Simulation summary

Within PET-OMat-S (machine-learned potential), MgNbOsAl (space group F-43m) is found to have an aggregate compressional wave velocity VP of 5.538 km s⁻¹, a transverse elastic wave velocity in the polycrystal of 2.913 km s⁻¹ and a Debye temperature (elastic) of 386.3 K.
Within MACE-MPA-0 (machine-learned potential), NbMoCo4 (space group F-43m, #216) is found to have an aggregate compressional wave velocity VP of 5.655 km s⁻¹, a transverse elastic wave velocity in the polycrystal of 2.686 km s⁻¹ and a Debye temperature (elastic) of 388.7 K.
Pt7Ni (space group Fm-3m) was studied in EAM (force field), where its aggregate compressional wave velocity VP equals 4.312 km s⁻¹, its transverse elastic wave velocity in the polycrystal equals 1.899 km s⁻¹ and its Debye temperature (elastic) equals 261.9 K.
Within PET-OMat-S (machine-learned potential), Cr13Sn3 (space group Pm-3m, #221) is found to have an aggregate compressional wave velocity VP of 5.241 km s⁻¹, a transverse elastic wave velocity in the polycrystal of 3.116 km s⁻¹ and a Debye temperature (elastic) of 424.8 K.
Within PBEsol, Au4MnGa (space group Cmmm) is found to have an aggregate compressional wave velocity VP of 3.409 km s⁻¹, a transverse elastic wave velocity in the polycrystal of 1.258 km s⁻¹ and a Debye temperature (elastic) of 168.2 K.
Within MACE-MPA-0 (machine-learned potential), Pd3Si (space group Pm-3m, #221) (lattice parameters set to Ni3Si values) is found to have an aggregate compressional wave velocity VP of 8.913 km s⁻¹, a transverse elastic wave velocity in the polycrystal of 3.833 km s⁻¹ and a Debye temperature (elastic) of 583.8 K.
Sr2ZrTaO6 (space group Fm-3m) (on the lattice of Ba2ZrTaO6) was studied in SevenNet-l3i5 (machine-learned potential), where its aggregate compressional wave velocity VP equals 5.851 km s⁻¹, its transverse elastic wave velocity in the polycrystal equals 2.907 km s⁻¹ and its Debye temperature (elastic) equals 395.9 K.
LiMgNiPb (space group F-43m) was studied in MACE-MPA-0 (machine-learned potential), where its aggregate compressional wave velocity VP equals 3.801 km s⁻¹, its transverse elastic wave velocity in the polycrystal equals 2.183 km s⁻¹ and its Debye temperature (elastic) equals 282.7 K.
Within r²SCAN, TaMoIr2Co4 (space group Amm2, #38) is found to have an aggregate compressional wave velocity VP of 5.559 km s⁻¹, a transverse elastic wave velocity in the polycrystal of 3.108 km s⁻¹ and a Debye temperature (elastic) of 439.8 K.
ZrFe2Sn (space group Fm-3m) was studied in WC, where its aggregate compressional wave velocity VP equals 6.027 km s⁻¹, its transverse elastic wave velocity in the polycrystal equals 3.410 km s⁻¹ and its Debye temperature (elastic) equals 461.5 K.
TiCo7 (space group Fm-3m, #225) was studied in MEAM (force field), where its aggregate compressional wave velocity VP equals 5.633 km s⁻¹, its transverse elastic wave velocity in the polycrystal equals 2.559 km s⁻¹ and its Debye temperature (elastic) equals 380.9 K.
Within r²SCAN, Pd7Cd (space group Fm-3m) is found to have an aggregate compressional wave velocity VP of 4.480 km s⁻¹, a transverse elastic wave velocity in the polycrystal of 1.999 km s⁻¹ and a Debye temperature (elastic) of 269.7 K.
Within PET-OMat-S (machine-learned potential), Ti6NiAl (space group Pm-3, #200) is found to have an aggregate compressional wave velocity VP of 5.957 km s⁻¹, a transverse elastic wave velocity in the polycrystal of 3.041 km s⁻¹ and a Debye temperature (elastic) of 403.7 K.
Within MACE-MPA-0 (machine-learned potential), MgMo5Te8 (space group F-43m, #216) is found to have an aggregate compressional wave velocity VP of 3.771 km s⁻¹, a transverse elastic wave velocity in the polycrystal of 1.408 km s⁻¹ and a Debye temperature (elastic) of 158.5 K.
Within MACE-MPA-0 (machine-learned potential), TaCo4Au (space group F-43m, #216) is found to have an aggregate compressional wave velocity VP of 5.102 km s⁻¹, a transverse elastic wave velocity in the polycrystal of 2.527 km s⁻¹ and a Debye temperature (elastic) of 361.6 K.
Within LDA, ScAgIn2 (space group Fm-3m) is found to have an aggregate compressional wave velocity VP of 3.671 km s⁻¹, a transverse elastic wave velocity in the polycrystal of 1.582 km s⁻¹ and a Debye temperature (elastic) of 196.9 K.